{"formula": "bare InAs(110)", "case": "band of the In-Cl stretch of Cl bonded to In (one mode per cell) at the reacting site after the step MoO2Cl2 → MoO2Cl* + Cl*, 1.6 nm² cell", "xc": "r²SCAN+rVV10", "remark": "the product may have lower forms", "average bond length for the stretching mode [Å]": 2.385, "Cartesian interatomic force constant along the bond [eV/Å²]": 9.3}
{"formula": "bare Mo(110)", "case": "O atom (in C14H20HfO; bonded to C and Hf) of reacted Hf(MeCp)2Me(OMe) (rearranged), coverage 0.65 per nm²", "xc": "r²SCAN on r²SCAN+rVV10 geometries", "remark": "other products may be lower", "Q_Bader of O (ground state) [e]": -1.20, "O Bader charge (core-hole state, incl. hole charge) [e]": -0.71, "increase in the adsorbate's Bader electron population with the core hole (an overestimate of the charge transfer)": 0.78}
{"formula": "amorphous In-Ga-Zn-O (In:Ga:Zn = 1:3:2)", "case": "In atom (bonded to 6 O; 3.78 Å from the defect) at an O vacancy holding one H (charge +1; as H on metal; the missing O was bonded to 2 Ga and 2 Zn; nearest metals Zn at 1.7 Å, Ga at 1.9 Å, Ga at 2.3 Å, Zn at 2.4 Å and Ga at 3.4 Å)", "xc": "LAK on r²SCAN geometries", "remark": "such values missed their lab check, which had only other elements; a learned potential made the glass", "indium-115 quadrupolar coupling C_Q [MHz]": -229}
{"formula": "Zr_S point defect in suspended monolayer 2H-MoS₂", "xc": "DFT-HSE06", "remark": "such sites, shapes and spins missed their lab check", "μ_spin, net, at charge -1 [μ_B]": 1, "nearest-neighbour Zr–S distance in charge state -1 [Å]": 2.61, "Bader charge of the Zr atom in charge state -1 [e]": 1.42}
{"formula": "Si–H bond cleavage in the silicon cluster model Si(SiH₃)₃-H by OH⁻ in aqueous solution", "case": "1 further explicit water, etchant at 1 mol/L, associative path", "xc": "DLPNO-CCSD(T)/CBS//B3LYP-D4 plus ωB97M-V/SMD solvation", "remark": "this method missed its lab check; with so few waters the barrier may be far off", "ΔG‡(25 °C, largest rise from reactants or any earlier minimum) [kJ mol⁻¹]": 59.6, "log10 of the Eyring rate constant per bond (s⁻¹) at 25 °C and 1 M etchant": 2.4}
{"formula": "amorphous In-Ga-Zn-O (In:Ga:Zn = 1:4:1)", "case": "O atom (bonded to 3 Ga; 3.68 Å from the defect) at an O vacancy (charge +2; the missing O was bonded to 3 Ga; nearest metals Ga at 1.7 Å, Ga at 2.3 Å, Ga at 2.3 Å, Ga at 3.4 Å and Ga at 3.6 Å)", "xc": "LAK on r²SCAN geometries", "remark": "such values missed their lab check; a learned potential made the glass", "oxygen-17 quadrupolar coupling C_Q [MHz]": 3.39}
{"formula": "ZnF₂(110) with a single ZnF₂ unit added", "case": "ligand transfer F* + HCl → Cl* + HF, which hands Cl to the added Zn atom (originally bonded to 5 F), 1.65 nm² cell", "xc": "RPBE//r²SCAN+rVV10", "remark": "r2SCAN+rVV10 missed its lab check on barriers", "forward activation barrier starting from the adsorbed reactant [eV]": 0.02, "TS energy relative to separated reactants [eV]": -0.30, "energy barrier of the back reaction from the adsorbed products [eV]": 0.44}
{"formula": "InCl₂(H₂O)-AsH₂ + H₂O₂ reaction in water (In–As bond oxidation, cluster model of InAs)", "case": "3 further explicit waters, etchant at 1 mol/L, an alternative to the lowest path found, one-step oxidation", "xc": "ωB97M-V/SMD//B3LYP-D4", "remark": "this method missed its lab check; a closed shell was kept, though an open one is lower; probably too high, as this functional overestimates saddles with a long O-O bond; the metal has fewer neighbors than in many solids, so may react far more easily than its film; the metal may hold too few waters; ωB97M-V's barriers on metals are below measured ones", "ΔG‡(25 °C, largest rise from reactants or any earlier minimum) [kJ mol⁻¹]": 132.1}
{"formula": "polar orthorhombic (Pca21) HfO2 with Sc on 3.12% of the cation sites and V on 3.12% of the cation sites", "case": "stress-free, one quasi-random Hf30ScVO64 cell, single domain, axis 1 the long one and 3 along the polarization as counted from fluorite", "xc": "r²SCAN+rVV10", "remark": "not checked against measurements", "stiffness coefficient C44 [GPa]": 91, "stiffness coefficient C55 [GPa]": 87, "stiffness coefficient C66 [GPa]": 128}
{"formula": "amorphous In-Ga-Zn-O (In:Ga:Zn = 2:1:2)", "case": "O atom (bonded to 1 In, 1 Ga and 1 Zn; 2.68 Å from the defect) at interstitial H (charge +1; as a hydroxyl; nearest metals Zn at 2.5 Å, Ga at 2.5 Å, Zn at 2.5 Å, In at 2.7 Å and In at 2.7 Å)", "xc": "DFT-r2SCAN", "remark": "not checked against measurements; a learned potential made the glass; includes a lasting rearrangement of the glass; without the cell's charged background, about 0.2 eV higher per unit of positive charge; with the core hole its sign may differ", "initial-state oxygen 1s core-electron binding energy minus its mean value in the film without defects [eV]": 0.11, "initial-state chemical shift of the O 1s XPS binding energy from the same atom's defect-free value [eV]": 0.30}
{"formula": "alpha-cristobalite SiO₂ (101) surface carrying 4.9 × 10¹⁴ single silanols/cm²", "case": "band of the Si-O stretch of OH bonded to La and Si (mixed with the Si-O stretch of OH bonded to Si; one mode per cell) at the reacting site before the step La-O-H* + HfCl4 → La-O-HfCl3* + HCl (earlier: LaCp3 binds at O-H and loses Cp as CpH, then H2O replaces the grafted group's Cp with OH, releasing CpH (twice)), 1.6 nm² cell", "xc": "DFT-PBEsol", "remark": "such values missed their lab check in r2SCAN+rVV10; other bonds also changed, which the equation doesn't show", "harmonic frequency [cm⁻¹]": 872}
{"formula": "amorphous HfO₂ surface carrying 6.7 × 10¹⁴ OH/cm²", "case": "band of the O-H stretch of OH bonded to two Hf (one mode per cell) at the reacting site before the step O-H* + SiMe3(NMe2) → O-SiMe3* + HNMe2, 1.2 nm² cell", "xc": "r²SCAN+rVV10", "remark": "not checked against measurements; one small patch, and a learned potential made the glass", "infrared intensity per cell for polarization perpendicular to the surface [km/mol]": 41}
{"formula": "Zn substituting for Sc at the Σ5 (310)[001] symmetric tilt grain boundary in L12 Al3Sc", "case": "substituting for Sc 3.7 Å from the boundary plane, one solute atom per 1.06 nm²", "xc": "DFT-r2SCAN", "remark": "not checked against measurements", "segregation energy relative to a substitutional site in bulk Al₃Sc (negative = favorable segregation) [eV]": -0.36}
{"formula": "carbon", "sg": "Fd3̄m, cubic", "case": "substitutional Ti on the C site at the 90° Shockley partial dislocation, Burgers vector 1/6⟨112⟩, line along ⟨110⟩, glide plane (111), core structure: glide set, with the double-period reconstruction, one defect per 10.1 Å of line", "xc": "HSE06 on r²SCAN geometries", "remark": "not checked against measurements", "most stable charge state at the dislocation core with the Fermi level at mid-gap [e]": 0.00, "equilibrium charge state q in the bulk for EF = E_VBM + Eg/2 [e]": 0.00, "0/-2 charge-state transition energy at the dislocation core, referenced to the bulk valence band edge [eV]": 3.35, "charge transition level ε(0/-1) in the bulk, relative to the VBM [eV]": 4.20}
{"formula": "gaseous Hf(CF3)Cl3", "case": "name: trichloro(trifluoromethyl)hafnium", "xc": "binary-encounter-Bethe (BEB) theory on G0W0 levels//ωB97X-D3(BJ)", "remark": "not checked against measurements", "total electron impact ionisation cross-section at 12 eV [Å²]": 0.0230, "total electron impact ionisation cross-section at 15 eV [Å²]": 1.37, "total electron impact ionisation cross-section at 20 eV [Å²]": 5.32, "total electron impact ionisation cross-section at 30 eV [Å²]": 11.3, "total electron impact ionisation cross-section at 50 eV [Å²]": 16.5, "total electron impact ionisation cross-section at 70 eV [Å²]": 18.0}
{"formula": "monoclinic gallium(III) oxide", "case": "Re_Ga, charge +2, spin 1, on the Ga site with 6 O at a mean 2.00 Å, about C1 symmetry, nucleus: Ga with 4 O at 1.82 to 1.87 Å, 3.4 Å from the atom with the most spin", "xc": "PBEsol on HSE06 geometries", "e²qQ/h for ⁶⁹Ga [MHz]": 20.2, "Voronoi spin population of the atom [electrons]": 0.009}
{"formula": "alpha-stannous oxide", "sg": "P4/nmm, tetragonal", "case": "Ce_Sn", "xc": "DD-RSH-CAM", "remark": "a further charge may be stable; this method missed its lab check", "highest stable charge state [e]": 1, "lowest stable net charge [e]": 0.00}
{"formula": "reaction ZrCpCl3(g) + 3 SiH2I2(g) → ZrSi2(s) + CpH(g) + SiI4(g) + 3 HCl(g) + 2 HI(g)", "xc": "RPBE//rev-vdW-DF2", "remark": "this method missed its lab check, putting depositions too far uphill", "electronic contribution to the reaction energy [eV]": 4.74, "Gibbs free energy of reaction at 200 °C and 1 bar partial pressure of each gas [eV]": 3.09, "Gibbs free energy of reaction at 300 °C and 1 bar partial pressure of each gas [eV]": 2.77, "Gibbs free energy of reaction at 400 °C and 1 bar partial pressure of each gas [eV]": 2.45}
{"formula": "a shorted capacitor of wurtzite ZnO (0001) between V-ended VN(111) electrodes", "case": "8 cation planes thick, rock-salt VN strained to fit the film, single domain", "xc": "RPBE on r²SCAN+rVV10 geometries", "remark": "the same calculation in HSE06 missed its lab check; an electrode reconstructed; an interface reacted; carriers spilled into the film in r2SCAN+rVV10, so barriers and fields reflect a pinned band edge, not the interface", "electron SBH at the interface on the tail side of the polarization vector [eV]": -1.04, "electron injection barrier at the electrode to which the polarization points [eV]": 0.01, "depth of the valence-band maximum below the electrode Fermi level (P away from the interface) [eV]": 1.95, "hole barrier height for polarization directed toward the interface [eV]": 0.90}
{"formula": "reactant complex of the gas-phase abstraction MoH2(EtCp)2 + CH3 → MoH2(cyclo[C(CHCH3)CHCHCHCH])(EtCp) + CH4", "case": "doublet", "xc": "PW6B95-D3(BJ)//ωB97X-D3(BJ)", "remark": "not checked against measurements", "H_rel (298 K, separated reactants as zero) [kJ mol⁻¹]": -4.6}
{"formula": "the gas-phase dissociative ionization e⁻ + Zr(OMe)4(NCMe) → Zr(OMe)3(NCMe)⁺ + OCH3 + 2 e⁻", "case": "NCMe: acetonitrile", "xc": "B2GP-PLYP-D3(BJ)//ωB97X-D3(BJ)", "remark": "not checked against measurements", "thermodynamic threshold energy at 0 K [eV]": 8.74}
{"formula": "Ga on As's site near the interface of Al2O3 on In0.5Ga0.5As(110)", "case": "0.7 Å into the In0.5Ga0.5As from interface 1, the upper (110) face of In0.5Ga0.5As against Al2O3, at a site bonded to 1 Al + 2 Ga + 1 In", "xc": "HISS", "remark": "one site in one model; includes a wider rearrangement of the stack; the same calculation in HSE06 missed its lab check", "+2/+1 CTL relative to the In₀.₅Ga₀.₅As VBM [eV]": 0.07, "+1/0 CTL relative to the In₀.₅Ga₀.₅As VBM [eV]": 0.11}
{"formula": "bare WC(0001), ending in W", "case": "ordered monolayer of the phosphonic acid C6H7O3P (R-PO(OH)2 → RPO3H* + ½ H2, R = phenyl), 3.9 molecules per nm², 2 per cell", "xc": "rev-vdW-DF2", "remark": "this kind of calculation missed its lab check; such changes were mostly too negative", "coating-induced work function change [eV]": -2.84}
{"formula": "TiN(001)/m-HfO₂(010)/TiN(001) stack with 7.5 extra O atoms per nm²", "case": "N atom (bonded to 6 Ti at 2.08 to 2.25 Å; 2.8 Å from the defect's centre; 4.4 Å into the electrode from the electrode's other outer plane) at an N vacancy (4.4 Å into the electrode from the electrode's outer plane) in a stack", "xc": "PBEsol ΔSCF on r²SCAN geometries", "remark": "atoms' shifts narrowly missed their lab check; one small model of the interface", "N 1s CEBE (zero at EF, scale calibrated to one measured line) [eV]": 397.24, "N 1s BE shift vs. the mean BE inside the defect-free electrode [eV]": -0.05, "initial-state contribution to the N 1s core-level shift relative to the mean line position inside the electrode without the defect [eV]": -0.06, "final-state (FS) part of the nitrogen 1s photoemission shift from the average line inside the electrode before the defect is introduced [eV]": 0.01}
{"formula": "gaseous SiMe2Cl2", "case": "name: dichlorodimethylsilane", "xc": "binary-encounter-Bethe (BEB) theory on G0W0 levels//ωB97X-D3(BJ)", "remark": "not checked against measurements", "total electron impact ionisation cross-section at 100 eV [Å²]": 15.3, "total electron impact ionisation cross-section at 200 eV [Å²]": 11.8, "total electron impact ionisation cross-section at 500 eV [Å²]": 6.74, "total electron impact ionisation cross-section at 1000 eV [Å²]": 4.03}
{"formula": "an extra Ni atom in amorphous La2O3", "case": "mean over cells' lowest sites", "xc": "DFT-r2SCAN", "remark": "not checked against measurements; a learned potential made the glass", "trap level Et − Ev (3+/2+) [eV]": 0.54, "trap level Et − Ev (2+/+) [eV]": 1.69}
{"formula": "ZrO₂ (monoclinic, (010) orientation) between TiN(001) electrode layers", "case": "O atom (bonded to 2 Zr at 1.92 to 2.07 Å and 1 Ti at 2.07 Å; 3.3 Å from the defect's centre; 2.0 Å into the monoclinic ZrO2(010) from the electrode's outer plane) at Cl on O's site (2.3 Å into the monoclinic ZrO2(010) from the electrode's outer plane) in a stack", "xc": "PBEsol ΔSCF on r²SCAN geometries", "remark": "atoms' shifts narrowly missed their lab check; one small model of the interface; the stack has a lower, rebuilt form; includes a wider rearrangement of the stack; the stack's own moments are left out", "O 1s chemical shift relative to the same atom in the absence of the defect [eV]": 0.61, "initial-state component of the O 1s CLS vs. the same atom in the defect-free cell [eV]": 0.51, "core-hole screening contribution to the O 1s shift with respect to the same atom in the absence of the defect [eV]": 0.10}
{"formula": "BP (F-43m) with 3.12% of the P atoms replaced by Se (1.3×10²¹ cm⁻³)", "case": "periodic array of neutral dopants, at the undoped r2SCAN lattice, no spin-orbit coupling", "xc": "LAK on r²SCAN geometries", "remark": "not checked against measurements", "height of the Fermi level above the conduction band bottom for rigid-band doping of the pure crystal to the same free-electron density [eV]": 0.296, "DOS at the Fermi level in the rigid-band approximation (undoped host, same electron density) [per eV per cm³]": 6.9e+21}
{"formula": "bixbyite indium(III) oxide", "case": "Gd_In, C2-symmetric In site, neutral", "xc": "HSE06 (partly with r²SCAN force constants) + T-matrix and Boltzmann transport", "remark": "the same calculation in r2SCAN missed its lab check", "kL (300 K, defect conc. 1e17 cm⁻³) [W/(m K)]": 12.8, "lattice component of the thermal conductivity at 300 K with 1 × 10¹⁸ defects per cm³ [W/(m K)]": 12.7, "lattice thermal conductivity at 300 K for a defect concentration of 1 × 10¹⁹ cm⁻³ [W/(m K)]": 12.7, "lattice thermal conductivity (LTC) with 1 × 10^20 defects/cm^3 at T = 300 K [W/(m K)]": 12.2, "κL at 300 K with 1 × 10²¹ defects/cm³ [W/(m K)]": 9.75}
{"formula": "titanium trialuminide", "sg": "I4/mmm, tetragonal", "case": "atomic site-swapping disorder, D022 structure, long-range order parameter 0.75, where 1 is ordered and 0 random, begun with parallel moments", "xc": "DFT-PBEsol", "remark": "relaxed without spin", "N(EF) [states/(eV atom)]": 0.50, "energy per atom relative to the perfect crystal [eV per atom]": 0.104}
{"formula": "tetragonal SrTiO₃(001) (TiO₂ termination), clean at the outset, after O→Br exchange of 2.5 O per nm² with 2 Br per O removed", "case": "reaction O(surface) + 2 HBr(g) → 2 Br(surface) + H2O(g), 1.21 nm² cell", "xc": "rev-vdW-DF2//r²SCAN+rVV10", "remark": "not checked against measurements; a rebuilt layer, which a real surface needn't reach", "coverage-averaged reaction energy, 0 → this coverage [eV]": -1.80, "coverage-averaged reaction energy, 0.8 nm⁻² → this coverage [eV]": -1.71}
{"formula": "HfF₄ surface with (1̄11) orientation", "case": "reaction Hf(NMe2)2* + F* + Ga(NMe2)3(g) → Hf(NMe2)3* + GaF(NMe2)2(g) at a top Hf atom (originally bonded to 6 F), 1.78 nm² cell", "xc": "RPBE//r²SCAN+rVV10", "remark": "not checked against measurements; a state may be metastable", "ΔE_rxn for the ligand-uptake step [eV]": 1.17}